formula  symmetry  functional  theoretical band gap [eV]
trigonal Ir24Zn13Si11 (iridium zinc silicide)  No. 164  r2SCAN  0.0
cubic RaSi2S5  No. 227  r2SCAN  3.2
trigonal TlCuZn14S16 (thallium copper zinc sulfide)  No. 156  r2SCANh  1.0
tetragonal K9Hg5TlTe5 (potassium mercury thallium telluride)  No. 82  DD-RSH-CAM with spin-orbit coupling  1.9
CHP  R3m  HSE06  3.9
monoclinic Bi4MgO9 (bismuth magnesium oxide)  No. 13  HSE06  2.4
triclinic Al7Sb2Te8  No. 1  HSE06  2.4
monoclinic GdHfTaO6 (gadolinium hafnium tantalum oxide)  No. 14  r2SCAN  4.8